r²SCAN+rVV10 predicts that the band of the antisymmetric deformation of GeH3 bonded to Si (4 modes per cell) at the reacting site after the step Ge2H6(g) → GeH3* + GeH3* (at two neighbouring top atoms (bare Si and bare Si)) on otherwise H-covered Si(111) (1.2 nm² cell) (remark: the product may have lower forms) has a harmonic wavenumber of the band's lowest mode of 872 cm-1 and a harmonic wavenumber of the band's highest mode of 883 cm-1.
r²SCAN+rVV10 gives the band of the antisymmetric C-H stretch of CH2 bonded to C and N (the higher in wavenumber of 2 such; 2 modes per cell) at the reacting site after the step Hf(NEtMe)4 → Hf(NEtMe)3* + NEtMe* on bare Ge(100), with buckled dimers (p(2×2)) (1.3 nm² cell) (remark: the product may have lower forms) a harmonic wavenumber of the band's lowest mode of 3007 cm-1 and a harmonic wavenumber of the band's highest mode of 3033 cm-1.
r²SCAN+rVV10 predicts that the band of the rock of CH3 bonded to Si (the highest in wavenumber of 3 such; 3 modes per cell) at the reacting site after the step O-H* + SiMe3(NMe2) → O-SiMe3* + HNMe2 on α-quartz SiO2(0001) with 9.7 geminal silanols per nm² (1.4 nm² cell) (remark: such values missed their lab check in r2SCAN+rVV10; the product may have lower forms) has a harmonic wavenumber of the band's lowest mode of 861 cm-1, a harmonic wavenumber of the band's highest mode of 873 cm-1, a harmonic wavenumber (as seen by a field normal to the surface) of 872 cm-1 and a harmonic wavenumber (as seen by a field parallel to the surface) of 867 cm-1.
r²SCAN+rVV10 predicts that the band of the antisymmetric C-H stretch of CH3 bonded to C (6 modes per cell) at the reacting site after the step SiH3(NiPr2) → SiH3* + NiPr2* on clean Ru(0001) surface (1.0 nm² cell) (remark: such values missed their lab check in r2SCAN+rVV10; the product may have lower forms) has a harmonic wavenumber of the band's lowest mode of 3086 cm-1 and a harmonic wavenumber of the band's highest mode of 3129 cm-1.
r²SCAN+rVV10 gives the band of the antisymmetric Si-C stretch of CH3 bonded to Si (mixed with the rock of CH3 bonded to Si; 2 modes per cell) at the reacting site after the step N-H* + SiMe3Cl → N-SiMe3* + HCl on β-Si<sub>3</sub>N<sub>4</sub>(0001) surface terminated with 6.0 NH<sub>2</sub> and 6.0 NH per nm² (1.5 nm² cell) (remark: such values missed their lab check in r2SCAN+rVV10; the product may have lower forms; less sure, as it couples to atoms that were held) a harmonic wavenumber of the band's lowest mode of 681 cm-1 and a harmonic wavenumber of the band's highest mode of 690 cm-1.